surface reaction CH3C_ads → CH2C_ads + H_ads on RuAl(110), Al/Ru termination; rev-vdW-DF2 (remark: this method missed its lab check); E_TS − E_IS, with the adsorbed reactant as initial state: 0.63 eV
MgZnSe2 (P-4m2), Na on Zn's site, an ordered alloy, with the pure elements as reservoirs; rev-vdW-DF2 with HSE06 band edges (remark: not checked against measurements); midgap formation energy: 0.40 eV; stable charge state q at midgap E_F: -1 e
(0001) face of bare ruthenium, ordered monolayer of the phosphonic acid C10H6F17O3P (R-PO(OH)2 → RPO3H* + ½ H2, R = 1H,1H,2H,2H-perfluorodecyl), 2.27 molecules per nm², 1 per cell; rev-vdW-DF2; N_gauche in the tails: 0 per cell; average number of bonds to the surface: 2 per molecule; mean molecule–substrate oxygen–ruthenium bond distance: 2.12 Å
H_i defect in amorphous In-Ga-Sn-Zn oxide (In:Ga:Sn:Zn = 2:1:1:2), 145-atom sample no. 6, Fermi level at the conduction band minimum, against ½H2; DD-PBE0 (remark: a learned potential made the glass; not checked against measurements; includes a lasting rearrangement of the glass); formation energy of a hydroxyl with two nearby trapped electrons at the most stable site in charge state -1: -0.01 eV
Al (Fm-3m), H-N interstitial pair, 108-site supercell, 2.30 Å apart, sharing 2 host neighbours, H beside 4 Al, N beside 4 Al; RPBE on rescaled r2SCAN geometries (remark: not checked against measurements); binding energy of the complex (positive if association is favoured): 0.138 eV
4H-SiC (P6_3mc), V(C)-Mg(Si) associate, 4H polytype, charge 0, Cs symmetry, atom: the defect's Mg, with 3 C as neighbours; DFT (r2SCAN); largest principal self-force constant with all other atoms frozen: 14.2 eV/Å²; middle eigenvalue of the on-site force-constant matrix with all other atoms held fixed: 12.6 eV/Å²; on-site IFC (softest axis, other atoms fixed): 6.31 eV/Å²
GaP (F-43m), recoiling P atom, bonded to 4 Ga, 144-atom cell at 0 K, kicked along [-0.08 -1 -0.75], 33° from pointing at a bonded neighbour, on a line that passes 0.6 Å from the P atom 3.8 Å ahead, one trajectory after a recoil of 20.6 eV; PBEsol on r2SCAN geometries (remark: not checked against measurements); stored energy E_stored of the displacement damage after structural relaxation: 6.25 eV
low quartz (SiO2), Cu(i)-C(O) associate, net spin 2 μB at charge +1 and 1 μB at charge 0; hybrid DFT (HSE06) (remark: the spin is unsure; one vibration describes it poorly; such values missed their lab check); Huang–Rhys factor for lattice relaxation after the charge-state change 0 → +1, evaluated in charge state +1: 51; effective mode energy in charge state +1, one-dimensional +1/0 configuration coordinate: 15 meV; Huang–Rhys factor for lattice relaxation after the charge-state change +1 → 0, evaluated in charge state 0: 85; effective mode energy in charge state 0, one-dimensional +1/0 configuration coordinate: 13 meV; emission FWHM at 0 K for electron capture in charge state +1: 0.53 eV; luminescence band width at 0 K for capture of a hole by the defect with charge 0: 0.49 eV
aqueous conversion of [Ga(C7H4O3)(H2O)4]⁺ (octahedral, singlet, ligand bound by 1 carboxyl O and 1 phenolic O) to [Ga(C7H5O3)(OH)(H2O)2]⁺ (trigonal bipyramidal, singlet, ligand bound by 1 carboxyl O and 1 phenolic O, protonated at carboxyl O), balanced by liquid water; ligand, in any protonation state: salicylate; PBE0-D3(BJ)/SMD//B3LYP-D4 with no outer waters (remark: not checked against measurements); standard ΔG at 25 °C: 10.3 kJ mol⁻¹
non-crystalline In–Ga–Zn oxide with [In]:[Ga]:[Zn] = 2:3:1, O atom (neighbours Ga at 1.92 Å (which has 3 O), Zn at 1.93 Å (4 O), In at 2.17 Å (6 O), In at 2.50 Å (4 O); 2.44 Å from the defect) at an O vacancy holding one H (charge -1; as H on metal; the missing O was bonded to 2 In and 2 Ga; nearest metals In at 1.6 Å, In at 2.1 Å, Ga at 2.2 Å, Ga at 2.3 Å and Zn at 3.4 Å); LAK ΔSCF on r2SCAN geometries (remark: not checked against measurements; a learned potential made the glass; metals trap two of the electrons, and in HSE06 such forms are almost never as stable as charge +1; without the cell's charged background, about 0.2 eV higher per unit of positive charge); ΔBE(O 1s) relative to the O mean in the defect-free film: -0.13 eV
bare tetragonal SrTiO3(001), SrO-ended, after 7.4 O per nm² were each replaced by 2 Cl, 1.21 nm² cell; r2SCAN+rVV10 (remark: a rebuilt layer, which a real surface needn't reach; from a provisional projection); mean Cl-Ti ICOHP (added Cl bonded to 3 Sr and 1 Ti, with at least one of those over 0.6 Å above it): -2.28 eV; mean Cl-Ti bond order ICOBI (added Cl bonded to 3 Sr and 1 Ti, with at least one of those over 0.6 Å above it): 0.34; mean Cl-Sr ICOHP (added Cl bonded to 3 Sr and 1 Ti, with at least one of those over 0.6 Å above it): -0.69 eV; mean Cl-Sr bond order ICOBI (added Cl bonded to 3 Sr and 1 Ti, with at least one of those over 0.6 Å above it): 0.09
Ta2C (P-3m1), Mg(i); DFT (r2SCAN) (remark: not checked against measurements); E_sol(Mg) vs. bulk Mg: 7.32 eV
amorphous Ga-Zn mixed oxide with a molar Ga-to-Zn ratio of 2:1, Zn atom (bonded to 4 O; 3.03 Å from the defect) at interstitial H (charge +1; as a hydroxyl; nearest metals Zn at 2.3 Å, Ga at 2.4 Å, Ga at 2.9 Å, Zn at 3.0 Å and Ga at 3.1 Å); DFT (r2SCAN) (remark: not checked against measurements; a learned potential made the glass; includes a lasting rearrangement of the glass; without the cell's charged background, about 0.2 eV higher per unit of positive charge; with the core hole its sign may differ); initial-state Zn 1s core-level binding energy shift relative to the Zn average in the defect-free film: 0.54 eV; Zn 1s BE shift (initial state only, same atom, defective minus pristine): -0.04 eV
cubic BAs, V(B)-Be(B) associate, in its lowest form at each charge; hybrid DFT (HSE06) (remark: the spin is unsure; not checked against measurements); V_rel (q = 0): 3.1 Å^3; biaxial strain coefficient of the defect formation energy ((001) plane, tensile positive), lowest value over all orientations, charge state 0: -126 meV/%; largest (most positive or least negative) strain derivative of the formation energy among defect orientations, (001) biaxial tension, q = 0: 122 meV/%; dE_f/dε for uniaxial stress ∥ [110] (ε > 0 in tension, q = 0, min. over orientations): -70 meV/%; strain derivative of the defect formation energy for uniaxial stress along [110] (tensile strain positive), charge state 0, maximum over defect orientations: 117 meV/%
amorphous In-Ga oxide (In:Ga = 2:1), O atom (bonded to 2 In and 1 Ga; 2.71 Å from the defect) at an O vacancy (charge 0; the missing O was bonded to 4 In; nearest metals In at 1.7 Å, In at 1.9 Å, In at 2.3 Å, In at 2.4 Å and Ga at 3.5 Å); DFT (r2SCAN) (remark: not checked against measurements; a learned potential made the glass; it may ionize in a larger cell; with the core hole its sign may differ); initial-state O 1s core-level binding energy shift relative to the O average in the defect-free film: -0.37 eV; O 1s BE shift (initial state only, same atom, defective minus pristine): 0.12 eV
HfSiO4 (I4_1/amd), V(Hf)-Si(Hf) associate, charge -1, spin 1/2, about C1 symmetry, nucleus: Hf with 8 O at 2.10 to 2.26 Å, 4.55 Å from the atom with the most spin; PBEsol on HSE06 geometries; spin density integrated over the atom's Voronoi cell: -0.001 electrons
non-crystalline In–Ga–Zn oxide with [In]:[Ga]:[Zn] = 1:3:2, H atom (neighbours Ga at 1.67 Å (which has 3 O), Zn at 1.75 Å (3 O); nearest O at 2.79 and 2.94 Å) at an O vacancy holding one H (charge 0; as H on metal; the missing O was bonded to 2 Ga and 1 Zn; nearest metals Ga at 2.0 Å, Zn at 2.0 Å, Ga at 2.1 Å, Ga at 3.4 Å and Zn at 3.9 Å); DFT (r2SCAN) (remark: not checked against measurements; a learned potential made the glass; this form is never the stable one in HSE06); isotropic part of the ¹H hyperfine tensor: 53.1 MHz; A_min(¹H) (hyperfine principal value of smallest magnitude): 46.9 MHz; principal ¹H hyperfine coupling constant of intermediate magnitude: 48.6 MHz; principal hyperfine parameter A_ii of ¹H (largest in magnitude): 63.8 MHz
gaseous Pt(CH3N(CH3)NH)(acac), acac: acetylacetonate; ωB97X-D3(BJ); permanent electric dipole moment (μ): 2.89 D
zinc-blende Si0.5Ge0.5, Hg(Si), an ordered alloy, charge +1, spin 3/2, about Td symmetry, nucleus: Hg with 4 Ge at 2.59 to 2.60 Å, part of the defect and with the most spin; r2SCAN on HSE06 geometries (remark: the ground state is unsure; probably depends on the cell's size; sensitive to the k-mesh; the isotropic part lacks core polarization); ¹⁹⁹Hg isotropic hyperfine coupling constant A_iso: -456 MHz; anisotropic ¹⁹⁹Hg hyperfine constant b (A∥ = a + 2b): 0.00 MHz
aqueous Si-N bond rupture in the Si(OSiH3)(NH2)2-NHSiH3 cluster model of Si oxynitride with H2F3⁻ as the etching species, 3 further explicit waters, etchant at 1 mol/L, associative path; LC-ωPBE-D3(BJ)/SMD//B3LYP-D4 (remark: this method missed its lab check); relative Gibbs energy of intermediate 3 (adduct, 25 °C, separated reactants = 0): -78.5 kJ mol⁻¹; Gibbs free energy change from the separated reactants to the fourth intermediate (an adduct) at 25 °C: -36.9 kJ mol⁻¹; ΔG‡ of TS5 measured from the separated reactants (H-transfer step, 25 °C): -34.8 kJ mol⁻¹; free-energy difference at 25 °C (fifth intermediate, an adduct, minus separated reactants): -35.3 kJ mol⁻¹; free energy of the sixth transition state (Si-N bond breaking) relative to the isolated reactants at 25 °C: -16.9 kJ mol⁻¹; G_rel of the product complex (25 °C, reference: infinitely separated reactants): -95.3 kJ mol⁻¹
clean wurtzite ZnO(10-10), surface Zn atom (bonded to 2 O, and to 2 F of the adsorbate; level with the adsorbate-free surface's top heavy atom) beside the adsorbed product of the step WF5* → WF4* + F* (earlier: WF6 dissociates at its bond to F), coverage 0.75 per nm²; r2SCAN ΔSCF on r2SCAN+rVV10 geometries (remark: its lab check passed, but had no case like this; the product may have lower forms); Zn 2p3/2 binding energy shift relative to the substrate peak: 0.88 eV; initial-state contribution to the Zn 2p3/2 core-level shift relative to the substrate peak: 0.42 eV; screening component of the substrate-referenced zinc 2p3/2 binding-energy shift: 0.46 eV
Sn at the Σ3 symmetric tilt boundary with (112) boundary plane and [1-10] tilt axis in fcc Ir, one solute atom per 0.72 nm²; DFT (r2SCAN) (remark: this method missed its lab check); min E_seg vs. substitutional solute in bulk Ir (E_seg < 0: segregation favored): -0.59 eV
wurtzite GaN (P6_3mc), Fe(Ga)-B(Ga) associate, charge -1, spin 2, about C1 symmetry, nucleus: Fe with 4 N at 2.04 to 2.08 Å, part of the defect and with the most spin; r2SCAN on HSE06 geometries; spin density integrated over the atom's Voronoi cell: 3.549 electrons
surface reaction HfNCl3_ads → HfCl3_ads + N_ads on HfN(100) terminated by both Hf and N atoms; r2SCAN+rVV10//rev-vdW-DF2 (remark: the same calculation in rev-vdW-DF2 missed its lab check; the saddle has no imaginary mode on a rigid slab; the barrier may be too low, as DFT didn't follow the whole path); E_TS − E_IS, with the adsorbed reactant as initial state: 4.01 eV